Computed values

According to PBEsol, ordered Ga<sub>0.2</sub>Al<sub>0.8</sub>As (#44) has an orientationally averaged effective hole mass (harmonic average) of 0.202 m_e. According to r2SCAN, Li<sub>6</sub>AsPO<sub>8</sub> (#6) (remark: doubtful) has an orientationally averaged effective hole mass (harmonic average) of 3.527 m_e. According to PBE, Cs<sub>2</sub>LiSbIBr<sub>5</sub> (#8) has an orientationally averaged effective hole mass (harmonic average) of 1.696 m_e. According to r2SCAN, CsKSnCl<sub>6</sub> (#216) (remark: doubtful) has an orientationally averaged effective hole mass (harmonic average) of 1.554 m_e. At the vdW-DF-cx level, Ga3SeS2 (C2/m) shows an orientationally averaged effective hole mass (harmonic average) of 0.323 m_e. At the PBEsol level, a sheet of 1T-hafnium diselenide (#164) (thickness of 3 layers) shows an orientationally averaged effective hole mass (harmonic average) of 0.175 m_e. At the LDA level, Ca4SiBr4 (P-43m) shows an orientationally averaged effective hole mass (harmonic average) of 0.434 m_e. According to PBE, ordered GaP<sub>0.2</sub>As<sub>0.8</sub> (#160) has an orientationally averaged effective hole mass (harmonic average) of 0.066 m_e. At the PBEsol level, PtGeO<sub>3</sub> (#9) shows an orientationally averaged effective hole mass (harmonic average) of 1.804 m_e. At the r2SCAN+D3(BJ) level, ordered Hf<sub>0.5</sub>Zr<sub>0.5</sub>Se<sub>2</sub> (#13) shows an orientationally averaged effective hole mass (harmonic average) of 0.544 m_e. At the PBE+D3(BJ) level, a sheet of ZrGeTe<sub>4</sub> (#36) (1L) shows an orientationally averaged effective hole mass (harmonic average) of 0.175 m_e. At the optB88-vdW level, a sheet of PdSeO<sub>3</sub> (palladium selenite) (#11) (1L) shows an orientationally averaged effective hole mass (harmonic average) of 1.984 m_e. At the LAK level, ordered Mg<sub>0.5</sub>Cd<sub>0.25</sub>Zn<sub>0.25</sub>O (#160) shows an orientationally averaged effective hole mass (harmonic average) of 1.238 m_e. At the rev-vdW-DF2 level, LiZnPTe<sub>4</sub> (#82) (remark: doubtful: the gap is so narrow that the bands may be inverted) shows an orientationally averaged effective hole mass (harmonic average) of 0.458 m_e. At the PBE+D3(BJ) level, a sheet of HfPtSSe3 (Pm) (2 layers) shows an orientationally averaged effective hole mass (harmonic average) of 0.541 m_e. At the PBE level, Rb<sub>2</sub>PtI<sub>6</sub> (rubidium hexaiodoplatinate) (#225) (remark: doubtful) shows an orientationally averaged effective hole mass (harmonic average) of 0.920 m_e. At the LDA level, InGa<sub>2</sub>Al<sub>3</sub>P<sub>6</sub> (#8) shows an orientationally averaged effective hole mass (harmonic average) of 0.330 m_e. According to r2SCAN+D3(BJ), In<sub>4</sub>Ga<sub>2</sub>TeSe<sub>5</sub> (#8) has an orientationally averaged effective hole mass (harmonic average) of 0.238 m_e. At the PBEsol level, ordered Mg<sub>0.5</sub>Zn<sub>0.5</sub>Se (#160) shows an orientationally averaged effective hole mass (harmonic average) of 0.299 m_e, a G<sub>H</sub> of 19.88 GPa, a modulus of elasticity (Hill average) of 53.20 GPa, a c<sub>11</sub> of 87.03 GPa and a c<sub>12</sub> of 40.34 GPa. At the r2SCAN+rVV10 level, Cs<sub>2</sub>SiCl<sub>5</sub>F (#107) (remark: doubtful) shows an orientationally averaged effective hole mass (harmonic average) of 2.075 m_e. According to PBE, YTaO<sub>4</sub> (yttrium tantalate) (#14) (remark: doubtful) has an orientationally averaged effective hole mass (harmonic average) of 2.215 m_e. At the PBEsol level, Pb4SSeTe2 (C2/m) (remark: doubtful) shows an orientationally averaged effective hole mass (harmonic average) of 0.106 m_e. According to mBJ, HfGeO4 (Pc) (remark: doubtful) has an orientationally averaged effective hole mass (harmonic average) of 4.000 m_e. At the LDA level, Mg<sub>2</sub>PbO<sub>4</sub> (#227) shows an orientationally averaged effective hole mass (harmonic average) of 1.610 m_e, a G<sub>H</sub> of 66.40 GPa, a modulus of elasticity (Hill average) of 172.9 GPa, a c<sub>11</sub> of 194.7 GPa, a c<sub>12</sub> of 120.9 GPa and a c<sub>44</sub> of 98.41 GPa. At the LDA level, ordered AgAl<sub>0.5</sub>In<sub>0.5</sub>Cl<sub>4</sub> (#2) (remark: doubtful) shows an orientationally averaged effective hole mass (harmonic average) of 2.021 m_e. According to LDA, a sheet of Tl<sub>4</sub>O<sub>3</sub> (#11) (1L) (remark: doubtful) has an orientationally averaged effective hole mass (harmonic average) of 0.385 m_e. According to PBEsol, Sn<sub>2</sub>Hf<sub>3</sub>GeSi<sub>2</sub>O<sub>16</sub> (#25) has an orientationally averaged effective hole mass (harmonic average) of 1.678 m_e and a formation energy referenced to the Imm2 phases of SnGe<sub>2</sub>SiO<sub>8</sub> and SnHf<sub>2</sub>SiO<sub>8</sub> of 17.27 meV/atom. According to r2SCAN+D3(BJ), ordered Al<sub>2</sub>Mg<sub>0.5</sub>Zn<sub>0.5</sub>O<sub>4</sub> (#216) (remark: doubtful) has an orientationally averaged effective hole mass (harmonic average) of 1.105 m_e. According to TPSS, ordered In<sub>0.6</sub>Al<sub>0.4</sub>P (#8) has an orientationally averaged effective hole mass (harmonic average) of 0.263 m_e. According to revPBE+D3(BJ), In<sub>2</sub>AlAs<sub>3</sub> (#6) has an orientationally averaged effective hole mass (harmonic average) of 0.068 m_e. According to PBEsol, a sheet of MoSSe has an orientationally averaged effective hole mass (harmonic average) of 0.614 m_e. According to PBE, SnGe<sub>2</sub>O<sub>6</sub> (#5) (remark: doubtful) has an orientationally averaged effective hole mass (harmonic average) of 2.158 m_e.